| crystal | symmetry | case | method | remark | change in relaxed ideal work of fracture per Os atom (energy at the new surface minus that in the bulk, negative if embrittling) [eV] | change in relaxed work of separation ΔW_sep/W_sep,0 relative to the pure crystal [%] |
|---|---|---|---|---|---|---|
| copper | #225 | (111) cleavage through a layer of substitutional Os on Cu sites, 4.52 Os per nm² or 1 per 4 primitive cells of the plane, neutral cell, cut between atomic planes 2.06 Å apart | r²SCAN | this method missed its lab check | 0.50 | 11.5 |